First-principles data

[optB88-vdW//r²SCAN+rVV10] pristine Cu(111), reaction Ru(EtCp)2 → C14H17Ru* + H* (by C-H scission; Ru(EtCp)2 = bis(ethylcyclopentadienyl)ruthenium) at a full inhibitor layer of 1-hexene (bound by BuCHCH2 → C6H11* + ½ H2; 2.7 per nm²), less one molecule per cell,, surface cell area 1.48 nm² (remark: not checked against measurements): reaction energy with the products still adsorbed, referenced to the separated reactants = -0.72 eV